PBEsol run on BeAlCrSe4 [Imma] finished: largest atomic moment = 2.66 μB, magnetisation = 0.00 T, lead of parallel spins over the best other order = -22 meV per magnetic atom
r2SCAN+U run on PbCuGe2O6 [P2_1/c] finished: largest atomic moment = 0.73 μB, magnetisation = 0.00 T, lead of parallel spins over the best other order = -4 meV per magnetic atom
r2SCAN run on ScMo(BO3)2 [R-3] finished: largest atomic moment = 1.77 μB, magnetisation = 0.00 T, lead of parallel spins over the best other order = -10 meV per magnetic atom
r2SCAN+U run on FeScF5 [C2/c] finished: largest atomic moment = 3.45 μB, magnetisation = 0.00 T, lead of parallel spins over the best other order = -2 meV per magnetic atom
r2SCAN+U run on Mg5V6O10F2 [P4/mmm] finished: largest atomic moment = 2.17 μB, magnetisation = 0.00 T, lead of parallel spins over the best other order = -301 meV per magnetic atom
r2SCAN+rVV10 run on RuO2 [Pbcn] finished: largest atomic moment = 0.77 μB, magnetisation = 0.00 T, size of the spin polarisation at Fermi level = 0.00 %, lead of parallel spins over the best other order = -61 meV per magnetic atom
r2SCAN+U run on Bi3Ni2TaO9 [P21/c] finished: largest atomic moment = 1.70 μB, magnetisation = 0.00 T, lead of parallel spins over the best other order = -35.9 meV per magnetic atom
r2SCAN+U run on CuNiO2 [C2/m] finished: largest atomic moment = 1.65 μB, magnetisation = 0.00 T, lead of parallel spins over the best other order = -102 meV per magnetic atom